Calculated properties

Crystal; System; Method; Remark; Free energy of reaction (each gas at 1 bar, 25 °C) [eV]; Free energy of reaction (each gas at 1 bar, 400 °C) [eV]; Free energy of reaction (each gas at 1 bar, 900 °C) [eV]
borosilicate glass with four B to 15 Si (modelled as Si30B8O72); reaction B-O + HCl → B-Cl + H-O of one molecule with one B-O bond, at one 1.37 Å bond picked for a low transition state, with the attacked B bonded to 3 O, and the leaving O to 1 B and 1 Si at an angle of 130° to the bond; r²SCAN+rVV10; "this method missed its lab check on reaction energies; the glass is a bond-switching model; the attacked bond doesn't fully break"; 0.64; 1.19; 1.88
a-La₂Si₂O₇; reaction Si-O + HF → Si-F + H-O of one molecule with one Si-O bond, at one 1.6 Å bond picked as typical, with the attacked Si bonded to 4 O, and the leaving O to 1 Si and 2 La at angles of 124° and 134° to the bond; r²SCAN+rVV10; "this method missed its lab check on reaction energies; a learned potential made the glass; other bonds change too; the search is unsure in glasses with a metal; the molecule splits at another bond first"; 0.05; 0.62; 1.35
amorphous Hf2Si2O5N2; reaction Si-O + HBr → Si-Br + H-O of one molecule with one Si-O bond, at one 1.61 Å bond picked for a low transition state, with the attacked Si bonded to 3 O and 1 N, and the leaving O to 2 Si at an angle of 176° to the bond; r²SCAN+rVV10; "this method missed its lab check on reaction energies; a learned potential made the glass; other bonds change too; the search is unsure in glasses with a metal; the attacked bond doesn't fully break"; 1.57; 2.16; 2.93
a-MgSiO₃; reaction Si-O + HCl → Si-Cl + H-O of one molecule with one Si-O bond, at one 1.62 Å bond picked for a low product, with the attacked Si bonded to 4 O, and the leaving O to 1 Si and 2 Mg at angles of 93° and 145° to the bond; r²SCAN+rVV10; "this method missed its lab check on reaction energies; a learned potential made the glass; other bonds change too; the search is unsure in glasses with a metal; the molecule splits at another bond first"; 0.78; 1.39; 2.18